First-principles data

[r²SCAN+U] CaMn2O(PO4)2 in Pnma: first-neighbor distance r(P–O) = 1.53 Å, first-neighbor distance r(Mn–O) = 1.84 Å, first-neighbor distance r(Ca–O) = 2.31 Å
[r²SCAN+rVV10] In1 Li1 S1 Te1 in Cc, no. 9: atomic volume = 27.2 Å3/atom
[r²SCAN] In3 Ru1 Sc6 in P21/m, no. 11: largest spin magnetic moment in an atom-centered sphere = 0.45 μ_B
[r²SCAN] ScNb5C6 in C2/m: Drude plasma frequency = 5.15 eV, √⟨v_F²⟩ = 6.29 ×10⁵ m/s, ρ0λ product = 12.3 ×10⁻¹⁶ Ω m², ωp,min = 4.74 eV, ħω_p (max) = 5.75 eV, electrical resistivity times electron mean free path (ρ·λ) for transport along the best axis = 9.92 ×10⁻¹⁶ Ω m²
[r²SCAN] Al1 P1 Sr1 in Pnma, no. 62: Vzz(Sr) = 2.90 ×10²¹ V/m², electric field gradient asymmetry η at the strontium nucleus = 0.42, unsigned quadrupole coupling constant (QCC) of Sr = 21.4 MHz, highest NQR transition frequency for Sr = 3.52 MHz, Vzz(Al) = 2.37 ×10²¹ V/m², electric field gradient asymmetry η at the aluminum nucleus = 0.19
[r²SCAN+U shifted to the HSE06 gap] Bi2 F8 Mn1 in C2/m, no. 12: photon energy at which the direct absorption coefficient reaches 1 μm⁻¹ = 5.83 eV, theoretical absorption threshold measured from the band-gap energy = 0.75 eV, photon energy at which the direct absorption coefficient reaches 10 μm⁻¹ = 6.43 eV, 589 nm absorption coefficient due to k-conserving transitions = 0.00 per μm, theoretical maximum power conversion efficiency of a 0.5 μm thick solar cell from direct absorption = 0.0 %
[r²SCAN+rVV10] C6H14N8O4 in P21/c, no. 14: mean atoms-in-molecules (AIM) charge on C = 1.19 e, mean atoms-in-molecules (AIM) charge on H = 0.48 e, mean atoms-in-molecules (AIM) charge on O = -1.27 e, mean atoms-in-molecules (AIM) charge on N = -1.10 e
[HSE06] Ac1 Cl1 Te1 in Pnma, no. 62: theoretical Eg = 1.94 eV